Calculated properties

According to r2SCAN+rVV10, SrAg2SiS4 (#23) has a bulk modulus K of 56 GPa.
At the r2SCAN+U level, MgFeCrO4 (Imma) shows a bulk modulus K of 180 GPa.